DFT results

We ran PBEsol on HfTeF2 [P4/mmm] (ε_biax = -2% in the (001) plane) and found that its average volume per atom is 22.2 Å^3/atom.

When Sn6AgAu5 [P-3m1] is calculated with SevenNet-0 (machine-learned potential), the bulk modulus B0 is 67 GPa.